* RhSb3Se6S2 [C2/m]: SevenNet-0 (machine-learned potential) (remark: doubtful: it includes the strain energy of another functional's geometry) mixing enthalpy with respect to R-3m RhSb3S8 and R-3m RhSb3Se8 3.649 meV/atom